{"formula": "Sc8CoIr", "sg": "P-1", "xc": "PET-OMat-S (machine-learned potential)", "formation energy [eV/atom]": -0.3}
{"formula": "Ba2SrMn2O8", "sg": "R-3m", "xc": "MS0", "formation energy [eV/atom]": -2.6}
{"formula": "Mg2Cd2ZnSe5", "sg": "Imm2", "xc": "DFT-r2SCAN", "formation energy [eV/atom]": -1.1}
{"formula": "Mg2ZnS3", "sg": "P63/mcm", "xc": "DFT-r2SCAN", "formation energy [eV/atom]": -1.4}
{"formula": "Y2Ag2SeS3", "sg": "Cm", "xc": "DFT (LDA)", "formation energy [eV/atom]": -1.4}
{"formula": "Ba2CaS3", "sg": "P-3m1", "xc": "DFT-PBEsol", "formation energy [eV/atom]": -2.1}
{"formula": "TaIr2Ga", "sg": "P4/mmm", "xc": "WC", "remark": "doubtful: it includes the strain energy of another functional's geometry", "formation energy [eV/atom]": -0.6}
{"formula": "MgZr2Sn", "sg": "P4/mmm", "xc": "optB86b-vdW", "formation energy [eV/atom]": -0.3}